DFT results

compound & symmetry & system & functional & remark & result & expt. \\
\hline
LuY2Ni3Sb3 & P3m1 & +1% uniaxial strain along [11-20] & PBE & doubtful: the gap is so narrow that the bands may be inverted & hole eff. mass (directional harmonic avg.) 0.226 m_0 & - \\
Zr3V2Ge3 & P63/mcm & - & PBE & - & ΔH$_{f}$ -0.7 eV/atom & - \\
TiW & Cmmm & +0.8% biaxial strain in the (010) plane & MACE-MPA-0 (machine-learned potential) & - & frequency of the lowest Γ-point optical mode (negative values denote imaginary frequencies) 137.6 1/cm & - \\
InSbTe3 & - & sheet & rev-vdW-DF2 & - & workfunction 5.1 eV & - \\
GeTaCSn & Pmm2 & - & optB88-vdW & - & DOS within ~0.2 eV of E$_{F}$ 0.572 states/eV per atom; ⟨v$_{F}$⟩ 4.598 10⁵ m/s & - \\
RuPdNi$_{2}$Ge$_{4}$ & Pm & -0.75% biaxial strain in the (001) plane & PBEsol & - & DOS within ~0.2 eV of E$_{F}$ 0.308 states/eV per atom; strain energy per atom 1.248 meV atom⁻¹; average in-plane stress (tensile positive) -1.780 GPa & - \\
Pb$_{2}$BiNbO$_{6}$ & Amm2 & - & PBEsol & - & hole eff. mass (directional harmonic avg.) 0.620 m_0 & - \\
ZnCuO$_{2}$ & P4mm & - & rev-vdW-DF2 & - & volumetric mass density 5.287 g cm⁻³; mean NN distance 1.975 Å; cell length a 3.900 Å; c-axis lattice parameter 9.968 Å; average nearest-neighbor distance at the 4-coordinate Cu site 1.965 Å & - \\
CuZr & Cm & +0.8% uniaxial strain along [100] & r²SCAN & - & DOS within ~0.2 eV of E$_{F}$ 0.897 states/eV per atom & - \\
rocksalt silver(I) chloride & - & started as rocksalt & r²SCAN & - & static dielectric constant κ 11 & static permittivity 12.3 (rock salt (B1), at 1 MHz) \\
Sb$_{4}$P$_{3}$I$_{3}$ & Pm & at 4 GPa & PBEsol & - & volume per atom 26 Å³ per atom & - \\
Be$_{4}$I$_{5}$Br$_{3}$ & P1 & at 0.5 GPa & PET-MAD-S 1.6+D3(BJ) (machine-learned potential) & - & volume per atom 30 Å³ per atom & - \\